Simulation summary

crystal, space group, case, method, remark, result, expt.
Cu2Ag3 (110), P4mm, 6.1 Å film, LDA, -, work function 4.89 eV, -
Ni4GeSi3, Pmn21, -, r2SCAN, -, lattice constant a 3.339 Å; lattice constant b 10.40 Å; lattice constant c 5.642 Å; density 6.638 g/cm³; mean distance to the nearest neighbour 2.280 Å; shortest distance between two atoms 2.261 Å, -
ZnMgHg2Se4, I-4, -, r2SCAN, -, bulk modulus 53 GPa, -
OsCsNO3 (010), Pnma, 7.3 Å film, r2SCAN, -, ionization energy 7.29 eV, -
delafossite AgScO2 (11-20), -, 6.4 Å film, LDA, -, ionization energy 5.38 eV, -
Mg2PbS3, P-3m1, "(11-20) surface, 7.6 Å film", PET-OMat-S (machine-learned potential), -, surface energy 0.46 J/m2, -
Al2Ba3Ge2 (100), Immm, 8.6 Å film, PBEsol, -, density of states within about 0.2 eV of the Fermi level 0.843 states/eV per atom, -
CaSb2S4, P1, "bismuth at the antimony position (site 3 of 4), 1 in 8", PBEsol, -, lattice constant a 7.392 Å; lattice constant b 7.498 Å; lattice constant c 7.669 Å; mean distance from the doped site to its 6 nearest neighbours 2.831 Å; change in volume per atom 1.374 %, -
YF3 (0001), P-3c1, 10.4 Å film, HISS+SOC, -, theoretical band gap 10.27 eV, -
Zn7SSe6, Imm2, "neutral zinc self-interstitial, 28-atom cell", vdW-DF-cx, -, theoretical widest gap near the Fermi level 0.721 eV; theoretical gap between filled and empty levels 0.493 eV, -
In3P2As, Pmm2, -, PBEsol, -, theoretical widest gap near the Fermi level 0.200 eV; theoretical gap between filled and empty levels 0.200 eV, -
Y5Ge3, P63/mcm, "palladium at the germanium position, 1 in 12", vdW-DF2, -, density of states within about 0.4 eV of the Fermi level 0.715 states/eV per atom, -
Zn3V2O8, Cmce, "Ge substituting for Zn (site 1 of 2), 1 in 6", r2SCAN, -, lattice constant a 6.111 Å; lattice constant b 11.52 Å; lattice constant c 8.364 Å; mean distance from the doped site to its 6 nearest neighbours 2.176 Å; change in volume per atom 2.287 %, -
hexagonal Ta2N, P-31m, -, r2SCAN, -, volume 13.3 Å³/atom, -
SnGa4Pd3La2, P-4m2, "neutral gallium self-interstitial, 30-atom cell, from the pure elements", HSE06, doubtful: it includes the strain energy of another functional's geometry, formation energy 0.89 eV, -
Ag3AsS4 (100), I-42m, 11.3 Å film, HSE06, -, mean distance to the nearest neighbour 2.288 Å; distance between the film's outermost nuclei 11.54 Å; shortest distance between two atoms 2.135 Å, -
Al7GaP8, P-42m, "silicon at the aluminum position (site 2 of 4), 1 in 14", LDA, doubtful, net spin moment of the cell 0.001 μB; largest spin moment on one atom 0.000 μB, -
SnPb4Se2Te3 (010), Cm, 6.7 Å film, r2SCAN, doubtful: two programs disagree under PBEsol, theoretical smallest direct gap 0.908 eV, -
MgBa2SO6, Fm-3m, -, HSE06@PBE, -, theoretical band gap 3.32 eV, -
K2BaThS4, P2/m, "Cl substituting for S (next to 2 Ba, 3 K and 1 Th), 1 in 16", PET-OMat-S (machine-learned potential), -, substitution energy -0.56 eV, -
Cd5S3SeTe, Imm2, -, r2SCAN+SOC, doubtful: it includes the strain energy of another functional's geometry, formation energy -0.74 eV/atom, -
A15 Cr, -, "zirconium on a lattice site (12-fold site), 1 in 32", r2SCAN+SOC, -, density of states within about 0.4 eV of the Fermi level 0.808 states/eV per atom, -
CsMg4As3, P4/mmm, "neutral Cs interstitial, 32-atom cell, from the pure elements", HSE06, doubtful: it includes the strain energy of another functional's geometry, formation energy 2.67 eV, -
Ti5P3, P63/mcm, -, r2SCAN, -, lattice constant a 7.264 Å; lattice constant c 5.050 Å, "a = 7.23, c = 5.095 Å (Mn5Si3 type, powder)"
Al8As7Sb, Cm, "neutral As vacancy (site 1 of 7), 48-atom cell, from the pure elements", AM05, doubtful: it includes the strain energy of another functional's geometry, formation energy 3.65 eV, -
GaIrO4, I41md, "neutral iridium vacancy defect, 24-atom cell", r2SCAN, -, density of states within about 0.4 eV of the Fermi level 0.518 states/eV per atom, -
Ba2AgAuAs2, P-6m2, "(11-20) surface, 6.8 Å film", HSE06, -, theoretical band gap 0.48 eV, -
Co2FeAl, Fm-3m, "Ag substituting for Fe, 1 in 8", LDA, -, density of states within about 0.4 eV of the Fermi level 0.701 states/eV per atom; spin polarisation near the Fermi level -29.23 %; net spin moment of the cell 33.91 μB; largest spin moment on one atom 2.664 μB, -
Bi2OSF2, Pmc21, -, SevenNet-0+D3(BJ) (machine-learned potential), -, formation energy -1.58 eV/atom, -
Cd4SSe3, Pm, "neutral Cd interstitial, 32-atom cell, from the pure elements", r2SCAN+D3(BJ), -, formation energy 2.09 eV, -
Ir2LaMg4 (100), P42/mnm, 4.2 Å film, BEEF-vdW, -, work function 3.65 eV, -
Ni8N, Fm-3m, "(111) surface, 8.2 Å film", r2SCAN+rVV10, -, surface energy 2.42 J/m2, -